* FeMo (Cmme): DFT (PBEsol) lattice constant a 3.103 Å, lattice constant b 4.169 Å, lattice constant c 8.206 Å, density 9.498 g/cm³, mean distance to the nearest neighbour 2.486 Å, shortest distance between two atoms 2.407 Å [measured: FeMo (P42/mnm): density 9 g/cm³]